Within r2SCAN+U+rVV10, Li4CoSbO6 (space group C2) is found to have a calculated density of 4.83 g cm⁻³ and a ΔE vs. competing phases of -9 meV per atom.